ordered Hf0.5Zr0.5O2 [Pc], N_O center, polar orthorhombic phase, Hf and Zr in alternate (001) planes, charge +2, spin 1/2, on the O site with 2 Hf and 1 Zr at a mean 2.11 Å, about C1 symmetry, nucleus: Hf with 6 O at 1.99 to 2.29 Å and 1 N at 2.10 Å, 2.1 Å from the atom with the most spin by r2SCAN on HSE06 geometries → Voronoi spin population of the atom -0.001 electrons
Co grown pseudomorphically on V(100) by r2SCAN+rVV10 (remark: this method missed its lab check on wetting; the slab's magnetism may be an artefact) → −E_ads per atom for the first monolayer, relative to free atoms (positive = bound) 5.08 eV, overlayer-to-subsurface energy difference per atom, E_sub − E_surf, for the first ML capped by one substrate layer -0.07 eV
Al+P co-substituted Hf0.5Zr0.5O2 with the tetragonal P42/nmc structure (cation-site fractions: 9.38% Al, 9.38% P), stress-free, one quasi-random Hf13Zr13Al3P3O64 cell by r2SCAN+rVV10 (remark: the tetragonal cell is distorted, and is tetragonal only on average) → average Z*_Born(Al) 3.39 e, average Z*_Born(Hf) 5.17 e, average Z*_Born(Zr) 5.25 e, average Z*_Born(P) 4.14 e, average Z*_Born(O) -2.47 e
non-crystalline Si3N4 with 4.3 surface NH2 and 4.3 surface NH per square nanometer, reaction APTES → SiC9H23NO3* (in which the surface's N-Si bond parts; APTES = (3-aminopropyl)triethoxysilane), 1.16 nm² cell, gas at 10 Pa by transition-state theory on HSE06-D3(BJ)//r2SCAN+rVV10 (remark: r2SCAN+rVV10 missed its lab check on sticking probabilities; its edge-sharing tetrahedra may be unusually reactive; one patch of a glass that a learned potential made; other bonds change too; the slab has a lower form; with estimated vibrations) → log10 k_r (reverse reaction, k_r in s⁻¹) at 250 °C -3.2
bare Ru(0001), reaction HfCp(NMe2)3 → Hf(C5H5)(NMe2)2* + NMe2* (HfCp(NMe2)3 = (cyclopentadienyl)tris(dimethylamido)hafnium) at a full inhibitor layer of butanoic acid (bound by nPrCOOH → C4H7O2* + ½ H2; 6.3 per nm²), less one molecule per cell,, 1.57 nm² cell by optB88-vdW//r2SCAN+rVV10 (remark: not checked against measurements; from a constrained structure, not a true saddle) → transition-state level, with the zero of energy at the separated reactants 5.16 eV, activation barrier from the adsorbed state 5.99 eV, ΔE_TS, inhibited minus uninhibited surface, each at its best site 6.87 eV
F_O defect in a-In-Ga-O (In/Ga = 1/5), at an O site originally bonded to Ga at 1.85 Å, Ga at 1.90 Å, Ga at 1.91 Å by HSE06 (relaxed in HSE06) (remark: a learned potential made the glass; not checked against measurements; one site in one model) → ΔE for filling V_O with ½F2 (q = 0 → +1, E_F = E_CBM, negative if favorable) -3.62 eV, ΔE for filling V_O with ½F2 (q = +2 → +1, E_F = E_CBM, negative if favorable) -4.27 eV
addition MoO2F2(g) + Si2H6(g) → Mo(SiH3O)2F2(g) by r2SCAN-D4//ωB97X-D3(BJ) (remark: not checked against measurements) → 298 K reaction enthalpy -77.4 kJ/mol
wurtzite AlN:O with 6.25% anion-site substitution and 2.08% of cation sites vacant for charge compensation, (0001) film at +1% biaxial strain, Al47N45O3 cell, single domain by PBEsol (remark: not checked against measurements) → piezoelectric stress constant e33 1.76 C/m², piezoelectric stress constant e31 -0.65 C/m², piezoelectric stress constant e15 -0.28 C/m², e31,f -1.25 C/m²
Ir [Fm-3m], interstitial nitrogen at an intrinsic stacking fault on the (111) plane by RPBE on r2SCAN geometries (remark: not checked against measurements) → defect–fault interaction energy at the energetically preferred fault site, negative if attractive -0.060 eV
calcium-doped Hf0.5Zr0.5O2 in the polar Pca2_1 phase, Ca on 3.12% of cation sites with compensating V_O on 1.56% of O sites, stress-free, one quasi-random Zr16Hf15CaO63 cell, uniform polarization reversal with oxygen crossing the cation planes, through Pbcm by PBEsol (remark: the same calculation in r2SCAN+rVV10 missed its lab check; real films switch at far lower fields) → intrinsic coercive field from the maximum slope of the switching path, forward 17.0 MV/cm, homogeneous-switching coercive field from the path's steepest slope, backward 17.1 MV/cm
amorphous In-Ga-O with In:Ga = 1:1, O atom (bonded to 3 Ga; 3.23 Å from the defect) at an O vacancy holding one H (charge -1; as H on metal; the missing O was bonded to 1 In and 2 Ga; nearest metals Ga at 1.9 Å, Ga at 2.0 Å, In at 2.2 Å, In at 3.1 Å and Ga at 3.2 Å) by HSE06 on r2SCAN geometries (remark: such values missed their lab check; a learned potential made the glass; it may ionize in a larger cell; metals trap two of the electrons, and in HSE06 such forms are almost never as stable as charge +1) → ¹⁷O quadrupolar coupling constant C_Q 5.67 MHz
F⁻-induced Si–C bond rupture in Si(OH)3-C(SiH3)3 (a molecular model of SiC or SiCO) in aqueous media, 3 further explicit waters, etchant at 1 mol/L, associative path by r2SCAN-D4/SMD//B3LYP-D4 (remark: this method missed its lab check) → Gibbs energy of activation at 25 °C taken as the largest increase from the reactants or any preceding minimum 70.4 kJ/mol, log10 of the pseudo-first-order Eyring rate constant per bond in s⁻¹ at 25 °C and 1 mol/L etchant 0.5